GaAl5 (space group C2/m), (100) surface, slab thickness = 18.1 Å
functional: PBEsol
remark: doubtful: the k-mesh, or the interpolation on it, may be too coarse
specific surface energy: 1.08 J/m^2

TiMnSi2 (space group Pmn2_1), (100) surface, slab thickness = 5.6 Å
functional: PET-OMat-S (machine-learned potential)
specific surface energy: 1.66 J/m^2

TiVSi4 (space group P2/c), (001) surface, slab thickness = 4.1 Å
functional: PET-OMat-S (machine-learned potential)
specific surface energy: 2.17 J/m^2

PdZn (space group R-3m), (11-20) surface, slab thickness = 8.5 Å
functional: SevenNet-l3i5 (machine-learned potential)
specific surface energy: 1.45 J/m^2